Simulation summary

dissociative attachment process e + CH2FCF2 → F⁻ + CH2FCF in the gas phase, parent molecule: 1,1,2-trifluoroethyl radical by PBE0-D3(BJ)//ωB97X-D3(BJ) (remark: not checked against measurements) -> thermochemical threshold energy at 0 K 1.57 eV
cubic Nb [No. 229], freestanding 0.66-nm-thick (100)-oriented thin film, 4 atomic layers by RPBE on rescaled r2SCAN geometries (remark: not checked against measurements) -> excess energy over the bulk crystal (0 K) 0.822 eV/atom, excess energy per nominal surface area (0 K) 2.36 J/m²
dissociation of adsorbed SiFN(CH3)2 into SiN(CH3)2* and F* on Si-terminated t-WSi2(112) (tetragonal) by harmonic transition-state theory on optB88-vdW//rev-vdW-DF2 (remark: the same calculation in rev-vdW-DF2 missed its lab check on barriers) -> log10 of the forward rate constant in s⁻¹ (200 °C) 5.3, log10 of the forward rate constant in s⁻¹ (300 °C) 6.8, log10 of the forward rate constant in s⁻¹ (400 °C) 7.8, log10 of the backward rate constant in s⁻¹ (300 °C, per site at unit coverages) 4.5
low-density a-InGaZnO4 (ρ = 5.53 g/cm³), In atom (bonded to 5 O; 3.87 Å from the defect) at an O vacancy (charge 0; the missing O was bonded to 3 In; nearest metals In at 1.8 Å, In at 2.3 Å, In at 2.3 Å, Ga at 3.6 Å and Zn at 3.6 Å) by LAK on r2SCAN geometries (remark: such values missed their lab check, which had only other elements; a learned potential made the glass) -> quadrupole coupling C_Q of ¹¹⁵In -172 MHz
NH2NH adsorbed on Ru(0001) precovered with 0.6 cymene per nm², 1.59 nm² cell, cymene: p-cymene by rev-vdW-DF2 (remark: this method missed its lab check on clean surfaces; the clean surface's cell may differ in width) -> change in adsorption energy from the clean surface (positive if weaker) 0.17 eV
porous OSG (SiCOH) with CH3/Si = 2/3 (Si27C18O45H54 cell), reaction Si-O + H2O → Si-OH + H-O of one molecule with one Si-O bond, at one 1.61 Å bond picked for a low transition state, with the attacked Si bonded to 4 O, and the leaving O to 2 Si at an angle of 133° to the bond by r2SCAN on r2SCAN+rVV10 geometries (remark: not checked against measurements; the glass is a bond-switching model) -> energy of the molecule beside the bond before it reacts (relative to the free gas and the empty glass) -0.30 eV
gaseous RuEt(CO), name: carbonyl(ethyl)ruthenium by r2SCAN-D4//ωB97X-D3(BJ) (remark: not checked against measurements) -> vertical ionization energy 7.32 eV, vertical electron affinity 0.82 eV
BF3 adsorbed on Si(100)-(2×1), with one F on each dimer atom, coverage 0.85 per nm², intact by r2SCAN+rVV10 -> deformation energy of the surface 0.07 eV, deformation energy of the adsorbate 0.02 eV, interaction energy of the deformed adsorbate and surface -0.52 eV, nonlocal dispersion term of the adsorption energy -0.22 eV, zero-point energy change on adsorption 0.02 eV, highest harmonic wavenumber of the adsorbate 1485 cm-1
bare Mo(110) versus amorphous SiO2 with 4.1 OH per nm², initial uptake of MoOCl4 after the inhibitor bis(dimethylamino)dimethylsilane (100 Pa; a layer with a one-molecule gap in each cell wherever it stays), precursor at 10 Pa by transition-state theory on optB88-vdW//r2SCAN+rVV10 (no better than guessing on published processes) (remark: r2SCAN+rVV10 missed its lab check on sticking probabilities; first steps on ideal surfaces, not a film's selectivity; one patch of a glass that a learned potential made; the slab has a lower form; this approach missed its lab check on selectivity; uptake on Mo(110) is rough) -> log10 of the uptake rate on Mo(110) over that on SiO2 (250 °C) 4.8
hexagonal osmium boride Os2B3 [No. 194], r2SCAN structure by r2SCAN+SOC -> product ρλ of resistivity and mean free path (constant mean free path, along a) 13.7 ×10⁻¹⁶ Ω m², product ρλ of resistivity and mean free path (constant mean free path, along c) 25.0 ×10⁻¹⁶ Ω m², product ρλ of resistivity and mean free path (constant mean free path, from the conductivity's mean over directions) 16.1 ×10⁻¹⁶ Ω m²
isolated system of one neutral silicon atom and one neutral niobium atom, lowest electronic state found, relative to the separate atoms by scalar-relativistic r2SCAN (remark: not checked against measurements) -> interaction energy (1.8 Å apart) -0.033 eV, interaction energy (2 Å apart) -2.151 eV
gaseous CrO2HEt, name: ethylhydridodioxochromium by CCSD(T)//ωB97X-D3(BJ) (remark: not checked against measurements; a large triples correction) -> vertical electron affinity 0.43 eV, anion vertical detachment energy (the anion is rearranged) 2.88 eV
fcc Ir Σ5 (210)[001] symmetric tilt grain boundary with Ta segregant, substituting for Ir, 3.03 solute atoms per nm² by r2SCAN + Landauer transport (remark: this method missed its lab check on pure metals' clean boundaries; may not be converged) -> specific resistance added to the clean boundary's 0.216 fΩ m², specific resistance 0.672 fΩ m², mean electron reflection probability 57.9 %, Landauer conductance per area 0.8622 ×10¹⁵ S/m²
V_O in TiN(001)/a-HfO2/TiN(001) with 5.2 additional O/nm², 4.2 Å from the electrode's outer plane at interface 2, in the amorphous HfO2, at a site bonded to 4 Hf, 8.6×10¹³ per cm² by DFT-r2SCAN (remark: one site in one model; the defect moves or rebonds away from this site; includes another atom's leaving its site; HSE06 and r2SCAN ended in different structures) -> number of Bader electrons that the electrode gains from the defect 0.64, shortest distance across the vacancy, Hf-Hf 3.27 Å
trigonal tantalum nitride Ta2N [No. 162], vacancy-mediated migration of Ru, on Ta's site, paired with a vacancy of Ta by RPBE on r2SCAN geometries (remark: not checked against measurements; activation energies built on it missed their lab check) -> migration barrier (within the (001) plane) 3.26 eV, upper bound on the migration barrier (in all three dimensions) 3.42 eV, top of the highest hop in which the guest moves (above the lowest guest-vacancy pair) 2.68 eV
gas-phase dissociative electron attachment e⁻ + MoCpH(CO)3 → MoCp(CO)3 + H⁻ by B2GP-PLYP-D3(BJ)//ωB97X-D3(BJ) (remark: not checked against measurements) -> thermochemical threshold energy at 0 K 2.30 eV
monoclinic ordered Ga0.125Al0.875N [No. 8], Mo interstitial (Mo_i), an ordered alloy by DD-RSH-CAM (remark: a lower state may be missing; the guest may have taken a host atom's site; a further charge may be stable; this method missed its lab check) -> highest stable charge 5 e
zinc-blende AlP [F-43m], Sn on P's site, charge -1, no free-carrier scattering, 1e20 defects/cm³ by PBEsol (partly with r2SCAN force constants) + T-matrix and Boltzmann transport (remark: the same calculation in r2SCAN missed its lab check on dopants that give free carriers; the defect's scattering is probably a little low) -> mean phonon-defect scattering rate from the force-constant change alone (1 THz) 0.075 ns⁻¹, mean phonon-defect scattering rate from the force-constant change alone (1.5 THz) 0.46 ns⁻¹, mean phonon-defect scattering rate from the force-constant change alone (2 THz) 2.1 ns⁻¹, mean phonon-defect scattering rate from the force-constant change alone (3 THz) 71 ns⁻¹, mean phonon-defect scattering rate from the force-constant change alone (4 THz) 100 ns⁻¹, mean phonon-defect scattering rate from the force-constant change alone (6 THz) 63 ns⁻¹
R3m phase of InGaZnO4 with titanium impurities occupying 6.25% of the zinc lattice sites (7.7×10²⁰ per cm³), crystal with Ga and Zn in separate layers, periodic array of neutral dopants, at the undoped r2SCAN lattice, no spin-orbit coupling by LAK on r2SCAN geometries (remark: not checked against measurements) -> mean energy of the fourth-lowest Ti d level in the conduction band (above the valence band edge) 5.45 eV, bottom of the fourth-lowest Ti d level in the conduction band (above the valence band edge) 5.24 eV, top of the fourth-lowest Ti d level in the conduction band (above the valence band edge) 5.76 eV, filling of the fourth-lowest Ti d level in the conduction band 0.0 %, share on Ti of the fourth-lowest Ti d level in the conduction band 35 %
Ru(C5H5)2 adsorbed on the clean Cu(100) surface, coverage 0.99 per nm², intact by r2SCAN+rVV10 -> shortest bond from adsorbate C to surface Cu 2.67 Å
m-HfO2, Tc replacing Hf, net spin 2 μB at charge -1 and 1 μB at charge -2 by DD-r2SCAN -> transition level above valence band (-1/-2) 5.39 eV, transition level below conduction band (-1/-2) 1.19 eV
bare TiN(100), reaction [C4H9O3P]H* + RuCp2 → [C4H9O3P]Ru(C5H5)* + CpH (RuCp2 = bis(cyclopentadienyl)ruthenium) at a full inhibitor layer of butylphosphonic acid (bound by BuPO3H2 → PC4H10O3* + ½ H2; 5.6 per nm²), 1.78 nm² cell by r2SCAN+rVV10 (remark: not checked against measurements; from a constrained structure, not a true saddle) -> transition-state energy (relative to the separated reactants) 8.65 eV
cubic nickel silicide NiSi2 [No. 225], Cu interstitial (Cu_i) by RPBE + defect scattering theory (remark: not checked against measurements; the real crystal may never be dilute in its defects; may not be converged with the cell's size) -> residual resistivity in the dilute limit 3.21 μΩ cm per at.%
interstitial H near the SiO2/Si(110) interface, 1.5 Å into the Si from interface 1, bonded to 2 Si at charge +1, bonded to 1 Si at charge -1, Fermi level at the VBM of Si, against H2 molecules by DFT-HSE06 (remark: one site in one model; not checked against measurements) -> formation energy (charge +1) 0.35 eV, formation energy (charge 0) 1.65 eV